First-principles data

According to PBEsol ΔSCF on r2SCAN+rVV10 geometries, a Sn atom (bonded to 4 N, and to O of the surface) of intact adsorbed Sn(NMe2)4 on OH-terminated amorphous InGaZnO4 (6.9 OH nm⁻²) (θ = 0.86 nm⁻²) (remark: its lab check passed, but had no case like this; one small patch, and a learned potential made the glass; the surface is metastable, as it has a lower form; its calibration, in a metal, may not carry over; at best metastable, as a reacted form is lower) has a core-level Sn 3d5/2 binding energy (from the vacuum level of the adsorbate-free surface, calibrated to one measured line) of 491.54 eV.
At the r2SCAN ΔSCF on r2SCAN+rVV10 geometries level, a Sn atom (in C6H18N3Sn; bonded to 3 N, and to 3 O of the surface) of the adsorbed product of the step O-H* + Sn(NMe2)4 → O-Sn(NMe2)3* + HNMe2 on hydroxylated (001) face of monoclinic-phase HfO2 bearing 7.6 bridging OH groups per square nanometer (θ = 0.95 nm⁻²) (remark: its lab check passed, but had no case like this; its calibration, in a metal, may not carry over; the product may have lower forms) shows a core-level Sn 3d5/2 binding energy (from the vacuum level of the adsorbate-free surface, calibrated to one measured line) of 491.09 eV.
At the HSE06 ΔSCF on r2SCAN+rVV10 geometries level, a Sn atom (bonded to 4 O) of gaseous tetramethoxotin (Sn(OMe)4) (free molecule) (remark: its calibration, in a metal, may not carry over) shows a core-level Sn 3d5/2 binding energy (from the vacuum level, calibrated to one measured line) of 493.01 eV.
At the PBEsol ΔSCF on r2SCAN+rVV10 geometries level, a Sn atom (in C4H12N2Sn; bonded to 2 N, and to 4 Mo of the surface) of reacted Sn(NMe2)4 (split into C4H12N2Sn (on Mo) and 2 × C2H6N (on Mo)) on uncovered (110) face of molybdenum (θ = 0.89 nm⁻²) (remark: its lab check passed, but had no case like this; its calibration, in a metal, may not carry over; other products may be lower) shows a core-level Sn 3d5/2 binding energy (from the Fermi level, calibrated to one measured line) of 485.12 eV.
At the HSE06 ΔSCF on r2SCAN+rVV10 geometries level, a Sn atom (bonded to 4 N) of gaseous tetrakis(dimethylamido)tin (Sn(NMe2)4) (free molecule) (remark: its calibration, in a metal, may not carry over) shows a core-level Sn 3d5/2 binding energy (from the vacuum level, calibrated to one measured line) of 491.58 eV.
At the RPBE ΔSCF on r2SCAN+rVV10 geometries level, a Sn atom (bonded to 3 Cu of the surface) of reacted SnI4 (split into I2Sn (on Cu) and 2 × I (on Cu)) on uncovered (111) face of copper (θ = 1.14 nm⁻²) (remark: its lab check passed, but had no case like this; its calibration, in a metal, may not carry over; other products may be lower) shows a core-level Sn 3d5/2 binding energy (from the Fermi level, calibrated to one measured line) of 485.58 eV.
According to HSE06 ΔSCF on r2SCAN+rVV10 geometries, a clean rutile-SnO2(110) slab (remark: its lab check passed, but had no case like this; its calibration, in a metal, may not carry over) has a core-level Sn 3d5/2 binding energy (interior line, about 6 Å deep, from the vacuum level, calibrated to one measured line) of 493.20 eV.
According to r2SCAN ΔSCF on r2SCAN+rVV10 geometries, a Sn atom (bonded to 3 N and C) of gaseous tris(dimethylamido)(isopropyl)tin (Sn(iPr)(NMe2)3) (free molecule) (remark: its calibration, in a metal, may not carry over) has a core-level Sn 3d5/2 binding energy (from the vacuum level, calibrated to one measured line) of 491.26 eV.
At the RPBE ΔSCF on r2SCAN+rVV10 geometries level, a Sn atom (in C2H6NSn; bonded to N, and to Si of the surface) of reacted Sn(NMe2)4 (split into C2H6NSn (on Si and Ti), 2 × C2H6N (on Ti) and C2H6N (on Si)) on bare C54-TiSi2(001) (coverage 0.64 per nm²) (remark: its lab check passed, but had no case like this; the thin slab distorts; the surface is metastable, as it has a lower form; its calibration, in a metal, may not carry over; other products may be lower) shows a core-level Sn 3d5/2 binding energy (from the Fermi level, calibrated to one measured line) of 485.42 eV.
At the PBEsol ΔSCF on HSE06 geometries level, the mean line of the regular Sn atoms inside the rutile SnO2 in a stack of amorphous SiO2 on rutile SnO2(101) (remark: one small model of the interface) shows a core-level Sn 3d5/2 binding energy (from the valence band maximum of rutile SnO2, calibrated to one measured line) of 484.79 eV.